Simulation summary

When a 2D form of lead sulfide (PbS) is calculated with CHGNet 0.3.0 (machine-learned potential), the in-plane ⟨Y_2D⟩ is 17.07 N/m.